Simulation summary

compound	space group	case	method	remark	result
Si4CGe3	I-42m	P substituting for C, 1 in 8	LDA	doubtful: it includes the strain energy of another functional's geometry	substitution energy E_sub -0.67 eV
ZnS (zinc sulfide)	Cm	Si substituting for S (Si(S)) (site 4 of 5), 1 out of 20	r2SCAN	doubtful	total spin magnetic moment of the cell 0.222 μ_B; maximum local spin moment 0.056 μ_B
(001) RuSbAs surface	P2₁/c	11.4 Å thin film	HSE06	-	vacuum work function 4.78 eV
RhTe₆Cl₃	R-3c	neutral missing Te atom (V(Te)), calculated in a cell of 40 atoms	rVV10	-	theoretical largest spacing between adjacent energy levels near the Fermi level 0.874 eV; theoretical E_gap (HOMO-LUMO) 0.874 eV
Lu₂C₃N₆	R-3c	Sc substituting for Lu (Sc(Lu)), 1 out of 8	r²SCAN+rVV10	-	theoretical largest spacing between adjacent energy levels near the Fermi level 4.069 eV; theoretical E_gap (HOMO-LUMO) 4.069 eV
SrSc₂S₃O	Cmc2₁	-	r2SCAN	-	mean nearest-neighbour (NN) distance of sulfur for a coordination number of 2 2.561 Å
HfZrCr4	F-43m	Mo substituting for Cr, 1 in 16	MACE-MPA-0 (machine-learned potential)	-	substitution energy E_sub -0.12 eV
In₂Pd₄SnSbBi₂	Cm	-	r2SCAN	-	formation energy from the elements -0.35 eV atom⁻¹
Ta₂NbVN₄	Pmm2	C substituting for N (C(N)) (next to 1 Nb, 3 Ta and 2 V), 1 out of 16	HSE06	-	electronic DOS in a window of about ±0.4 eV centered on the Fermi energy 0.186 states/eV per atom
Co2AuS4	I41/amd	neutral Au vacancy, 28-atom cell, from the pure elements	r2SCAN	-	defect formation enthalpy ΔHf 0.94 eV
Nb₃Co₂Rh	Cm	-	PBEsol	-	V/N 14.2 Å^3/atom
Ag5Cu	-	(010) film, about 8 Å thick ({11-20} on the underlying hexagonal axes)	PBEsol	-	cell parameter a 6.641 Å; unit cell dimension b 10.44 Å; mean distance to the closest neighbouring atom 2.659 Å; vertical distance between the top and bottom atoms 7.100 Å
Sc2HfIn3	P4/mmm	neutral Sc vacancy, 24-atom cell	PBEsol	-	electronic DOS in a window of about ±0.4 eV centered on the Fermi energy 0.758 states/eV per atom
Co2Ge3Si	Aem2	-	TASK	-	electronic DOS in a window of about ±0.4 eV centered on the Fermi energy 0.328 states/eV per atom
Y3Sb2S	P-3m1	-	r²SCAN+D3(BJ)	-	V/N 26.4 Å^3/atom
TiTaO₄	Cmm2	Sn substituting for Ti (Sn(Ti)) (site 2 of 3), 1 out of 6	r2SCAN	-	cell parameter a 6.656 Å; unit cell dimension b 6.750 Å; c 9.273 Å; doped-site bond distance d_avg, averaged over the 6 nearest neighbours 2.227 Å; relative variation of the volume per atom 2.606 %